Task: estimate the DFT-r2SCAN result for a solute B atom at the [001] symmetric tilt CSL boundary Σ17(410) in fcc Cu (most stable site, one solute atom per 0.79 nm²).
Answer: distance from the B solute to the nearest Cu atom 2.11 Å, q_Bader of the B solute -0.35 e and volume of the Voronoi polyhedron around the B solute 8.3 Å^3